compound; system; theory; remark; adsorption energy (negative if bound) [eV]
pyrrole adsorbed on α-cristobalite SiO2(101) with 4.9 single silanols per nm²; coverage 0.61 per nm², intact; RPBE-D3//r2SCAN+rVV10; the same calculation in r2SCAN+rVV10 missed its lab check; -0.70